Calculated properties

Crystal  System  Theory  Remark  Result
transfer of the cyclic CCHCHCHCH ligand from adsorbed Ir(cyclo[CCHCHCHCH])(CO)2 to the Ir(111) surface, giving Ir(CO)2* and cyclo[CCHCHCHCH]*  -  harmonic transition-state theory on optB88-vdW//rev-vdW-DF2  the same calculation in rev-vdW-DF2 missed its lab check on barriers  log₁₀ of the forward rate constant k_f (s⁻¹) at 200 °C 5.7; log₁₀ of the forward rate constant k_f (s⁻¹) at 300 °C 7.1; log₁₀ of the forward rate constant k_f (s⁻¹) at 400 °C 8.1; log10(k_rev/s⁻¹) at 300 °C, per site at unit coverages 12.8
the reaction Ti(N(CH3)2)2CpN* → Ti(N(CH3)2)CpN* + N(CH3)2* on N/Ti-terminated TiN(100)  -  harmonic transition-state theory on optB88-vdW//rev-vdW-DF2  the same calculation in rev-vdW-DF2 missed its lab check on barriers; the saddle has no imaginary mode on a rigid slab; the barrier may be too low, as DFT didn't follow the whole path  log₁₀ of the forward rate constant k_f (s⁻¹) at 200 °C 7.4; log₁₀ of the forward rate constant k_f (s⁻¹) at 300 °C 8.3; log₁₀ of the forward rate constant k_f (s⁻¹) at 400 °C 8.9; log10(k_rev/s⁻¹) at 300 °C, per site at unit coverages 2.4
breakup of surface-bound Si3H8 into surface-bound SiH3SiH2SiH2 and H fragments on (021)-oriented, Si-terminated C49 TiSi2 (crystal axes chosen so that a < c < b)  -  harmonic transition-state theory on r2SCAN+rVV10//rev-vdW-DF2  the same calculation in rev-vdW-DF2 missed its lab check on barriers; an adsorbate has partly split; the barrier may be too low, as DFT didn't follow the whole path  log₁₀ of the forward rate constant k_f (s⁻¹) at 200 °C 11.1; log₁₀ of the forward rate constant k_f (s⁻¹) at 300 °C 11.5; log₁₀ of the forward rate constant k_f (s⁻¹) at 400 °C 11.7
C2H2* → 2 CH* on Co/Si-terminated CoSi(100)  -  harmonic transition-state theory on optB88-vdW//rev-vdW-DF2  the same calculation in rev-vdW-DF2 missed its lab check on barriers  log₁₀ of the forward rate constant k_f (s⁻¹) at 200 °C -0.7; log₁₀ of the forward rate constant k_f (s⁻¹) at 300 °C 1.8; log₁₀ of the forward rate constant k_f (s⁻¹) at 400 °C 3.5; log10(k_rev/s⁻¹) at 300 °C, per site at unit coverages 1.7; log10 of the reactive uptake coefficient per gas-surface collision at T = 300 °C 0.0
H-transfer step from adsorbed CH3C(C)C(CH2)CH2 to the Ru(10-15) surface, CH3C(C)C(CH2)CH2* → CH3C(C)C(CH)CH2* + H*  -  harmonic transition-state theory on optB88-vdW//rev-vdW-DF2  the same calculation in rev-vdW-DF2 missed its lab check on barriers  log₁₀ of the forward rate constant k_f (s⁻¹) at 200 °C 2.5; log₁₀ of the forward rate constant k_f (s⁻¹) at 300 °C 4.4; log₁₀ of the forward rate constant k_f (s⁻¹) at 400 °C 5.7; log10(k_rev/s⁻¹) at 300 °C, per site at unit coverages 6.1
the reaction cyclo[CH2CH2CH2CH2CH2]* → cyclo[CH2CH2CH2CH2CH]* + H* on Mo(321)  -  harmonic transition-state theory on r2SCAN+rVV10//rev-vdW-DF2  the same calculation in rev-vdW-DF2 missed its lab check on barriers  log₁₀ of the forward rate constant k_f (s⁻¹) at 200 °C 10.7; log₁₀ of the forward rate constant k_f (s⁻¹) at 300 °C 11.0; log₁₀ of the forward rate constant k_f (s⁻¹) at 400 °C 11.3; log10(k_rev/s⁻¹) at 300 °C, per site at unit coverages 0.1; log10 of the reactive uptake coefficient per gas-surface collision at T = 300 °C 0.0
conversion of adsorbed CoHCl and adsorbed hydrogen into adsorbed CoCl and adsorbed H2 on Co(0001)  -  harmonic transition-state theory on RPBE//rev-vdW-DF2  only an estimate, as no saddle converged  common logarithm of the rate constant of the forward reaction in s⁻¹ per site, at 200 °C and unit coverages 7.2; common logarithm of the rate constant of the forward reaction in s⁻¹ per site, at 300 °C and unit coverages 8.5; common logarithm of the rate constant of the forward reaction in s⁻¹ per site, at 400 °C and unit coverages 9.4; log10(k_rev/s⁻¹) at 300 °C, per site at unit coverages 11.4
dissociation of adsorbed CH2C into adsorbed CHC and an adsorbed H atom on Si-terminated IrSi(011) (axes b < a < c)  -  harmonic transition-state theory on rev-vdW-DF2  this method missed its lab check on barriers  log₁₀ of the forward rate constant k_f (s⁻¹) at 200 °C 2.3; log₁₀ of the forward rate constant k_f (s⁻¹) at 300 °C 4.2; log₁₀ of the forward rate constant k_f (s⁻¹) at 400 °C 5.5; log10(k_rev/s⁻¹) at 300 °C, per site at unit coverages 6.3
the reaction Si2H6* → SiH3SiH2* + H* on Si-terminated CoSi2(111) precovered with 5.4 SiCl per nm²  1.12 nm² cell  harmonic transition-state theory on optB88-vdW//rev-vdW-DF2  the same calculation in rev-vdW-DF2 missed its lab check on clean surfaces' barriers  log₁₀ of the forward rate constant k_f (s⁻¹) at 200 °C 3.9; log₁₀ of the forward rate constant k_f (s⁻¹) at 300 °C 5.2; log₁₀ of the forward rate constant k_f (s⁻¹) at 400 °C 6.2; log10(k_rev/s⁻¹) at 300 °C, per site at unit coverages 2.8; log10 γ (reaction probability per gas-phase collision with the surface, no blocking by the layer, 300 °C) -4.7
the reaction Al(N(CH3)2)2(acac)* → Al(N(CH3)2)2* + acac* on Al/Ni-terminated NiAl(110)  acac: acetylacetonate  harmonic transition-state theory on optB88-vdW//rev-vdW-DF2  the same calculation in rev-vdW-DF2 missed its lab check on barriers; the saddle has no imaginary mode on a rigid slab; the barrier may be too low, as DFT didn't follow the whole path; the saddle is mainly another motion than the bond's breaking  log₁₀ of the forward rate constant k_f (s⁻¹) at 200 °C 1.0; log₁₀ of the forward rate constant k_f (s⁻¹) at 300 °C 3.2; log₁₀ of the forward rate constant k_f (s⁻¹) at 400 °C 4.8; log10(k_rev/s⁻¹) at 300 °C, per site at unit coverages 7.3; log10 of the reactive uptake coefficient per gas-surface collision at T = 300 °C 0.0
the reaction AlH(CH3)* → AlH* + CH3* on Al/Sc-terminated Al3Sc(111)  -  harmonic transition-state theory on r2SCAN+rVV10//rev-vdW-DF2  the same calculation in rev-vdW-DF2 missed its lab check on barriers  log₁₀ of the forward rate constant k_f (s⁻¹) at 200 °C -0.8; log₁₀ of the forward rate constant k_f (s⁻¹) at 300 °C 1.5; log₁₀ of the forward rate constant k_f (s⁻¹) at 400 °C 3.0; log10(k_rev/s⁻¹) at 300 °C, per site at unit coverages 5.4
the reaction CH3N(CH)CH2* → CH3NCH* + CH2* on Cu(111)  -  harmonic transition-state theory on rev-vdW-DF2  this method missed its lab check on barriers  log₁₀ of the forward rate constant k_f (s⁻¹) at 200 °C -0.2; log₁₀ of the forward rate constant k_f (s⁻¹) at 300 °C 2.1; log₁₀ of the forward rate constant k_f (s⁻¹) at 400 °C 3.8; log10(k_rev/s⁻¹) at 300 °C, per site at unit coverages 4.9
the reaction TaNBr* → TaBr* + N* on N-terminated ε-TaN(10-11)  -  harmonic transition-state theory on rev-vdW-DF2  this method missed its lab check on barriers; the saddle has no imaginary mode on a rigid slab  log₁₀ of the forward rate constant k_f (s⁻¹) at 200 °C -1.7; log₁₀ of the forward rate constant k_f (s⁻¹) at 300 °C 0.9; log₁₀ of the forward rate constant k_f (s⁻¹) at 400 °C 2.7; log10(k_rev/s⁻¹) at 300 °C, per site at unit coverages 8.8
elementary step *BN → *B + *N on the Si-terminated tetragonal WSi2(112) surface  -  harmonic transition-state theory on rev-vdW-DF2  this method missed its lab check on barriers; the surface itself rearranges  log₁₀ of the forward rate constant k_f (s⁻¹) at 200 °C -1.0; log₁₀ of the forward rate constant k_f (s⁻¹) at 300 °C 1.4; log₁₀ of the forward rate constant k_f (s⁻¹) at 400 °C 3.1
H-transfer step from adsorbed CHNH2 to the Pt(111) surface, CHNH2* → CHNH* + H*  -  harmonic transition-state theory on rev-vdW-DF2  this method missed its lab check on barriers  log₁₀ of the forward rate constant k_f (s⁻¹) at 200 °C 5.1; log₁₀ of the forward rate constant k_f (s⁻¹) at 300 °C 6.6; log₁₀ of the forward rate constant k_f (s⁻¹) at 400 °C 7.6; log10(k_rev/s⁻¹) at 300 °C, per site at unit coverages 5.8
the reaction CH2C* → CHC* + H* on Al/Ir-terminated IrAl(110)  -  harmonic transition-state theory on optB88-vdW//rev-vdW-DF2  the same calculation in rev-vdW-DF2 missed its lab check on barriers  log₁₀ of the forward rate constant k_f (s⁻¹) at 200 °C 2.4; log₁₀ of the forward rate constant k_f (s⁻¹) at 300 °C 4.4; log₁₀ of the forward rate constant k_f (s⁻¹) at 400 °C 5.7; log10(k_rev/s⁻¹) at 300 °C, per site at unit coverages 3.2